Calculated properties

formula, space group, case, method, remark, result
PbHgSe₂, P4/mmm, at 1.5 GPa, DFT-PBE, -, mean atomic volume 26.5 Å³ per atom
vanadium dioxide (VO₂), I4/m, spins alternating (001) planes, DFT-PBE, -, net spin moment 0.00 Bohr magnetons per atom
manganese(II) bromide (MnBr₂), -, "2D sheet, +1% biaxial strain in its plane", DFT-PBE, -, ionisation energy 6.08 eV
WSeTe, P-3m1, -, DFT-PBE, -, calculated band gap Eg 0.53 eV
ordered AlP₀.₅As₀.₅, R3m, +1.5% biaxial strain in the (11-20) plane, DFT-PBEsol, -, calculated Eg (direct) 1.971 eV
TiTa₅C₆, P-3m1, -, DFT-PBE, -, formation energy -0.72 eV per atom
Rb2Te, P63/mmc, at 4.5 GPa, PET-MAD-S 1.6 (machine-learned potential), without LO-TO splitting, highest optical phonon frequency at Γ 141 cm⁻¹
ordered Zn₀.₅Hg₀.₅Br₂, -, 2D sheet, DFT-PBEsol, -, ionisation energy 6.75 eV
ordered Ga₀.₇₅Al₀.₂₅As, Amm2, -4.5% uniaxial strain along [001], PET-OMat-S+D3(BJ) (machine-learned potential), -, E_strained − E_unstrained 9.479 meV atom⁻¹; axial stress under uniaxial loading (tensile positive) -2.798 GPa
MgH₂MoO₅, P-1, -, PBE0@PBE, -, calculated band gap Eg 6.58 eV
ZrCu, P4/nmm, -, PBE+SOC, -, calculated band gap Eg 0.00 eV
ordered Mg₀.₂₅Cd₀.₂₅Zn₀.₅S, P3m1, +3% uniaxial strain along [0001], DFT-PBEsol, without LO-TO splitting, highest optical phonon frequency at Γ 370 cm⁻¹